Simulation summary

ordered Mg0.25Cd0.25Zn0.5Te0.5S0.5 (space group Cm) by SevenNet-0+D3(BJ) (machine-learned potential) => polycrystalline shear wave velocity 1.665 km/s, ΘD (elastic) 189.6 K
HfAgZn4 (space group P4/mmm) by r²SCAN => atomic volume 15.7 Å³/atom
SrMg2Ti2O7 (space group Imm2) by mTASK => direction-averaged hole mass mh (harmonic mean) 1.569 mₑ
ordered In0.5Al0.5Sb0.25As0.75 (space group Cm) by vdW-DF-cx => heat of formation -0.23 eV atom⁻¹
Si3C (space group Imm2), -4.5% biaxial strain in the (001) plane, other dimensions held by GGA-PBEsol (remark: without LO-TO splitting) => top zone-centre optical mode 795 cm-1
CSn3 (space group P3m1) by GGA-PBEsol => density ρ 6.713 g/cm3, average distance from each atom to its closest neighbor 2.395 Å, length of lattice vector a 3.459 Å, c lattice constant 26.36 Å, mean first-shell distance at the Sn site 2.681 Å
Ta2Al3 (space group C2/m), on the lattice of V2Al3 by MS-PBEl => calculated E_gap 0.00 eV
V (space group Im-3m), -0.75% uniaxial strain along [111] by r²SCAN (remark: doubtful) => ρab (phonon-limited, 300 K) 31.24 μΩ cm, phonon-limited resistivity along the c axis at 300 K 31.24 μΩ cm, electron-phonon coupling strength λ 2.006, electronic mean free path ℓ at 300 K 1.309 nm [observed: unstrained V (Im-3m): resistivity = 20.1 μΩ cm (298 K), resistivity = 19.9 μΩ cm (293 K), electron–phonon coupling constant = 0.6 (empirical, from tunnelling, Tc and specific heat)]
Mo3TiC2Ge2 (space group P3m1) by HSE (remark: doubtful) => mean density of states in a window of roughly ±0.2 eV centred on EF 0.348 states/eV per atom
Sc2RuCd2 (space group I4/mmm) by rev-vdW-DF2 => heat of formation -0.44 eV atom⁻¹
NaAsSe2 (space group R-3m) by RPA@r2SCAN => heat of formation -0.58 eV atom⁻¹
MoGe2C3 (space group P3m1) by HSE => atomic volume 12.2 Å³/atom
ordered Mg0.4Zn0.6O (space group I4/mmm), +3% isotropic strain within the (001) plane by LAK => calculated direct band gap 3.567 eV [observed: Mg0.4Zn0.6O (alloy, wurtzite, P63mc): optical gap = 4.35 eV (film, 298 K, approximate, excitonic absorption edge, barrier layers, optical transmittance)]
Y2GeO5 (space group Cmc2_1) by SCAN0 => calculated E_gap 4.83 eV
BaMn2Bi2 (space group I4/mmm), at 1.5 GPa by BEEF-vdW => total magnetic moment per atom 0.00 μ_B/atom
rock-salt BaO (space group Fm-3m), -2.4% biaxial strain in the (001) plane by optB88-vdW => E_strain 13.57 meV/atom, half-trace of the in-plane stress tensor (compression negative) -4.356 GPa
ordered Sn0.75Si0.25O2 (space group P3) by rigid-ion Morse (force field) => atomic volume 24.6 Å³/atom
AgLiIn2Se4 (space group I-4) by HSE => calculated E_gap 1.78 eV
ordered HfSi0.25Ge0.75 (space group Pm) by r²SCAN => mean Ge–neighbor distance (9 nearest neighbors) 2.754 Å, mean Si–neighbor distance (9 nearest neighbors) 2.720 Å
TaV2W2Mo (space group Amm2), fixed TaNb2W2Mo cell by GGA-PBEsol => bulk resistivity at room temperature 15.8 μΩ cm
WMo2Se2Te4 (space group P-6m2), -4.5% isotropic strain within the (0001) plane by DD-PBE0 => calculated E_gap 0.59 eV
Zn2HfO4 (space group Pbam) by MS1 => direction-averaged hole mass mh (harmonic mean) 1.458 mₑ
CaFe2Si2N (space group I4/mmm) by HSE => total magnetic moment per atom 0.68 μ_B/atom
Na2In3BrCl4 (space group C2/m) by GGA-PBEsol (remark: doubtful) => CBM effective mass 0.37 mₑ